First-principles data

r2SCAN run on triclinic GaInZnSeS3 (P1) finished: square root of the a-axis mean-square displacement of S at 298 K = 0.104 Å, r.m.s. amplitude of vibration of sulfur parallel to the b axis at 298 K = 0.105 Å, √⟨u_c²⟩ of S at 298 K = 0.100 Å
r2SCAN run on tetragonal Cr2ScAgO8 (I-4m2) finished: √⟨u_c²⟩ of Ag at 298 K = 0.095 Å, Ag RMS displacement ⊥ c at 298 K = 0.101 Å, √⟨u_c²⟩ of Sc at 298 K = 0.082 Å, Sc RMS displacement ⊥ c at 298 K = 0.089 Å, √⟨u_c²⟩ of Cr at 298 K = 0.075 Å, Cr RMS displacement ⊥ c at 298 K = 0.087 Å
r2SCAN+rVV10 run on CuGaTe2 (R3m) finished: √⟨u_c²⟩ of Cu at 298 K = 0.138 Å, Cu RMS displacement ⊥ c at 298 K = 0.127 Å, √⟨u_c²⟩ of Ga at 298 K = 0.109 Å, Ga RMS displacement ⊥ c at 298 K = 0.119 Å, √⟨u_c²⟩ of Te at 298 K = 0.106 Å, Te RMS displacement ⊥ c at 298 K = 0.109 Å
r2SCAN run on monoclinic CdCu2SiSeS3 (Cm) finished: square root of the a-axis mean-square displacement of S at 298 K = 0.096 Å, r.m.s. amplitude of vibration of sulfur parallel to the b axis at 298 K = 0.096 Å, √⟨u_c²⟩ of S at 298 K = 0.093 Å
r2SCAN run on tetragonal Cu2SrSiS4 (I-42m) finished: √⟨u_c²⟩ of S at 298 K = 0.114 Å, S RMS displacement ⊥ c at 298 K = 0.096 Å
r2SCAN+rVV10 run on monoclinic PtO4 (C2/m) finished: square root of the a-axis mean-square displacement of Pt at 298 K = 0.053 Å, r.m.s. amplitude of vibration of platinum parallel to the b axis at 298 K = 0.052 Å, √⟨u_c²⟩ of Pt at 298 K = 0.112 Å, square root of the a-axis mean-square displacement of O at 298 K = 0.199 Å, r.m.s. amplitude of vibration of oxygen parallel to the b axis at 298 K = 0.223 Å, √⟨u_c²⟩ of O at 298 K = 0.172 Å
r2SCAN+U run on monoclinic CrSO4F (C2/c) finished: square root of the a-axis mean-square displacement of O at 298 K = 0.104 Å, r.m.s. amplitude of vibration of oxygen parallel to the b axis at 298 K = 0.088 Å, √⟨u_c²⟩ of O at 298 K = 0.102 Å, square root of the a-axis mean-square displacement of F at 298 K = 0.111 Å, r.m.s. amplitude of vibration of fluorine parallel to the b axis at 298 K = 0.098 Å, √⟨u_c²⟩ of F at 298 K = 0.111 Å
r2SCAN+U run on orthorhombic VCrY2O8 (F222) finished: square root of the a-axis mean-square displacement of V at 298 K = 0.055 Å, r.m.s. amplitude of vibration of vanadium parallel to the b axis at 298 K = 0.070 Å, √⟨u_c²⟩ of V at 298 K = 0.070 Å, square root of the a-axis mean-square displacement of O at 298 K = 0.083 Å, r.m.s. amplitude of vibration of oxygen parallel to the b axis at 298 K = 0.100 Å, √⟨u_c²⟩ of O at 298 K = 0.100 Å
r2SCAN run on rhombohedral RuRh2MgO6 (R3) finished: √⟨u_c²⟩ of Mg at 298 K = 0.072 Å, Mg RMS displacement ⊥ c at 298 K = 0.070 Å, √⟨u_c²⟩ of Rh at 298 K = 0.052 Å, Rh RMS displacement ⊥ c at 298 K = 0.052 Å, √⟨u_c²⟩ of Ru at 298 K = 0.053 Å, Ru RMS displacement ⊥ c at 298 K = 0.053 Å
r2SCAN+rVV10 run on orthorhombic Au2BaSiS4 (I222) finished: square root of the a-axis mean-square displacement of Ba at 298 K = 0.155 Å, r.m.s. amplitude of vibration of barium parallel to the b axis at 298 K = 0.151 Å, √⟨u_c²⟩ of Ba at 298 K = 0.118 Å, square root of the a-axis mean-square displacement of Au at 298 K = 0.117 Å, r.m.s. amplitude of vibration of gold parallel to the b axis at 298 K = 0.155 Å, √⟨u_c²⟩ of Au at 298 K = 0.125 Å
r2SCAN+rVV10 run on monoclinic AlAgP2S6 (C2) finished: square root of the a-axis mean-square displacement of Ag at 298 K = 0.144 Å, r.m.s. amplitude of vibration of silver parallel to the b axis at 298 K = 0.142 Å, √⟨u_c²⟩ of Ag at 298 K = 0.253 Å, square root of the a-axis mean-square displacement of Al at 298 K = 0.093 Å, r.m.s. amplitude of vibration of aluminum parallel to the b axis at 298 K = 0.094 Å, √⟨u_c²⟩ of Al at 298 K = 0.118 Å
r2SCAN+rVV10 run on orthorhombic Ga5P3Te3 (Pmm2) finished: square root of the a-axis mean-square displacement of Ga at 298 K = 0.098 Å, r.m.s. amplitude of vibration of gallium parallel to the b axis at 298 K = 0.094 Å, √⟨u_c²⟩ of Ga at 298 K = 0.096 Å, square root of the a-axis mean-square displacement of P at 298 K = 0.086 Å, r.m.s. amplitude of vibration of phosphorus parallel to the b axis at 298 K = 0.088 Å, √⟨u_c²⟩ of P at 298 K = 0.086 Å
r2SCAN run on Al5P3Se3 (Pmm2) finished: square root of the a-axis mean-square displacement of Al at 298 K = 0.092 Å, r.m.s. amplitude of vibration of aluminum parallel to the b axis at 298 K = 0.090 Å, √⟨u_c²⟩ of Al at 298 K = 0.093 Å, square root of the a-axis mean-square displacement of P at 298 K = 0.084 Å, r.m.s. amplitude of vibration of phosphorus parallel to the b axis at 298 K = 0.085 Å, √⟨u_c²⟩ of P at 298 K = 0.086 Å
r2SCAN+rVV10 run on orthorhombic MnMg2Se3 (Imm2) finished: square root of the a-axis mean-square displacement of Se at 298 K = 0.120 Å, r.m.s. amplitude of vibration of selenium parallel to the b axis at 298 K = 0.118 Å, √⟨u_c²⟩ of Se at 298 K = 0.124 Å
r2SCAN+rVV10 run on Cu2HgSiTe3Se (Cm) finished: square root of the a-axis mean-square displacement of Si at 298 K = 0.100 Å, r.m.s. amplitude of vibration of silicon parallel to the b axis at 298 K = 0.099 Å, √⟨u_c²⟩ of Si at 298 K = 0.097 Å, square root of the a-axis mean-square displacement of Te at 298 K = 0.109 Å, r.m.s. amplitude of vibration of tellurium parallel to the b axis at 298 K = 0.105 Å, √⟨u_c²⟩ of Te at 298 K = 0.111 Å
r2SCAN+rVV10 run on monoclinic NH4BAsO4F (Cc) finished: square root of the a-axis mean-square displacement of N at 298 K = 0.126 Å, r.m.s. amplitude of vibration of nitrogen parallel to the b axis at 298 K = 0.121 Å, √⟨u_c²⟩ of N at 298 K = 0.113 Å, square root of the a-axis mean-square displacement of H at 298 K = 0.193 Å, r.m.s. amplitude of vibration of hydrogen parallel to the b axis at 298 K = 0.182 Å, √⟨u_c²⟩ of H at 298 K = 0.182 Å